First-principles data

## ordered Mg<sub>0.5</sub>Zn<sub>0.5</sub>Se (Pmn2<sub>1</sub>, no. 31), temperature: 300
Boltzmann equation in the hybrid HSE06 results
average lattice thermal conductivity at 300 K from the Boltzmann transport equation (HSE06): 12.99 W m-1 K-1
LTC in the most thermally resistive direction at 300 K from the phonon Boltzmann equation at the HSE06 level: 12.40 W m-1 K-1
ratio of κ<sub>L</sub> along the most conductive direction to that along the least conductive at 300 K (Boltzmann transport, HSE06): 1.13
HSE06-BTE average phonon linewidth normalized by frequency at 300 K: 0.80 %
coherence fraction κ<sub>C</sub>/κ<sub>L</sub> at 300 K (HSE06, BTE): 1.00 %

## wurtzite MgTe (P63mc), temperature: 300
Boltzmann equation in PET-MAD, on a structure that the potential relaxed and DFT didn't results
coherence (tunnelling) conductivity normalised to total κ<sub>L</sub> at 300 K (BTE, MLIP force constants): 0.29 %
Γ<sub>4ph</sub>/Γ<sub>total</sub> of heat-carrying modes (300 K, BTE, ML potential): 21.1 %
MFP below which phonons contribute 50% of κ<sub>lat</sub> at 300 K (ML potential, BTE): 157.7 nm
a-axis lattice thermal conductivity at 300 K (BTE, machine-learned potential): 12.88 W m-1 K-1
MLIP-based phonon thermal conductivity in the b direction at 300 K from Boltzmann transport theory: 12.88 W m-1 K-1
c-axis lattice thermal conductivity at 300 K from the Boltzmann transport equation with a machine-learned potential: 16.61 W m-1 K-1

## Na<sub>3</sub>Cd<sub>5</sub> (I-4m2, no. 119)
r2SCAN+rVV10 results
magnetization M: 0.00 μ_B/atom

## LuNi<sub>5</sub>(30-31) surface (P6/mmm, no. 191)
r2SCAN meta-GGA results
E<sub>vac</sub> − E<sub>F</sub>: 4.08 eV